First-principles data

Formula  Space group  Functional  Remark  Formation energy [eV per atom]
KYZr2O6  P4/mmm, No. 123  TPSS  doubtful: it includes the strain energy of another functional's geometry  -3.15